DFT results

[GGA-PBE] MgS (P63mc): computed bandgap = 3.38 eV
[PET-MAD-S 1.6+D3(BJ) (machine-learned potential)] CaSrF2I2 (R-3m, #166): bulk modulus B_0 = 23 GPa
[HSE06@PBE] ordered Na0.5Li0.5S (P3m1, #156): computed bandgap = 2.07 eV
[GGA-PBEsol] In5N2P3 (Imm2, #44): lattice parameter a = 3.883 angstrom, b lattice parameter = 19.80 angstrom, unit-cell parameter c = 5.423 angstrom, density ρ = 5.536 g/cc, avg. NN distance r_NN = 2.310 angstrom
[GGA-PBEsol] nickel bismuthide (NiBi) (Fm-3m, #225), keeping the CuBi lattice: computed bandgap = 0.00 eV; vs experimental value: unstrained NiBi (B8_1, P63/mmc): band gap 0 eV (a metal, no gap)
[DFT-LDA] silver selenide (Ag2Se) (Pn-3m, #224): computed bandgap = 1.48 eV; vs experimental value: Ag2Se (β): band gap 0.07 eV
[MACE-MPA-0 (machine-learned potential)] ordered Ta2.5Nb2.5Si3 (I-4, #82) (remark: without LO-TO splitting): highest Γ-point phonon frequency = 479 cm⁻¹
[GGA-PBE] AuCu3Ge4 (P2/m, #10): cell volume per atom = 17.2 Å3/atom
[GGA-PBEsol] Na2BiSbO6 (R3, #146): electron band mass = 0.68 m_e
[GGA-PBEsol] In2GaAl3N6 (Cm, #8), +1.5% equibiaxial strain in (001): electron band mass = 0.19 m_e
[GGA-PBEsol] GePN3 (Amm2, #38): cell volume per atom = 11.8 Å3/atom
[GGA-PBE] InGaPSb (Pmm2, #25): lowest optical phonon frequency at Γ (imaginary shown as negative) = 56.67 cm⁻¹
[revPBE] InW3 (Fm-3m, #225): computed bandgap = 0.00 eV
[WC] HfIr2NiSi4 (Pm, #6): density of states within about 0.2 eV of the Fermi energy = 0.512 states/eV per atom
[optB88-vdW] MgCN2 (R-3m): electron band mass = 0.92 m_e
[DFT-LDA] manganese aluminum boride MAB phase, ferromagnetically ordered: net magnetization = 0.12 μB per atom
[r²SCAN+rVV10] cesium hexachlorogermanate (Cs2GeCl6) (Fm-3m, #225): computed bandgap = 2.62 eV
[GGA-PBE] ordered AlP0.8As0.2 (I-4, #82), (001)-plane biaxial strain: -3%, cell clamped out of plane: hole effective mass m_h* harmonically averaged over directions = 0.347 m_e
[HSE06@PBE] InGa5P3As3 (P3m1), at 4.5 GPa: computed E_g^dir = 1.630 eV
[MACE-MPA-0 (machine-learned potential)] MnFe4Pd5 (P2/m, #10): formation energy from the elements = -0.07 eV per atom
[PW91] Pt2RhCu9 (P4/mmm, #123): cell volume per atom = 12.8 Å3/atom
[SCAN] SbS (P63/mmc, #194): density of states within about 0.2 eV of the Fermi energy = 0.442 states/eV per atom, mean magnitude of the group velocity on the Fermi surface = 9.006 10⁵ m/s
[SevenNet-0 (machine-learned potential)] Ti5SnC6 (C2/m, #12): bulk modulus B_0 = 235 GPa
[EAM (force field)] Ti3Fe5 (Im-3m), -2% biaxial strain in the (001) plane: energy difference ΔE with respect to the unstrained lattice = 5.132 meV atom⁻¹, mean in-plane stress σ_∥ (positive = tensile) = -2.998 GPa
[GGA-PBEsol] VFeC (P3m1, #156): computed bandgap = 0.00 eV
[PBE0@PBE] h-boron nitride, -3% uniaxial strain parallel to [11-20] (remark: doubtful: the step to a band edge, which was taken from another method's bands, may not hold here): computed bandgap = 5.58 eV; vs experimental value: unstrained BN (hexagonal, P63/mmc): band gap 6.0 eV
[GGA-PBE] KLaRu2O6 (P4/mmm, #123): cell volume per atom = 12.4 Å3/atom
[PW91] Mn2FeCo (P4mm, #99), +1.5% equibiaxial strain in (110): density of states within about 0.2 eV of the Fermi energy = 0.919 states/eV per atom, mean magnitude of the group velocity on the Fermi surface = 1.955 10⁵ m/s, spin polarization P close to the Fermi level = 54.52 %, largest on-site spin moment = 2.635 μ_B
[MACE-MPA-0 (machine-learned potential)] TaCrC2 (P-6m2, #187) (remark: without LO-TO splitting): highest Γ-point phonon frequency = 677 cm⁻¹
[GGA-PBE] Cd6Te5Se (P31m): lattice parameter a = 8.011 angstrom, unit-cell parameter c = 7.585 angstrom, density ρ = 5.482 g/cc, avg. NN distance r_NN = 2.793 angstrom, shortest bond length from Se to its first coordination sphere = 2.703 angstrom, distance from Se to its farthest first-shell neighbor = 2.711 angstrom
[r2SCAN meta-GGA] Ba2PbHfO6 (Fm-3m, #225) (remark: without LO-TO splitting): highest Γ-point phonon frequency = 766 cm⁻¹
[PET-OMAD-S (machine-learned potential)] SnPbSeTe (P21/m, #11): cell volume per atom = 29.8 Å3/atom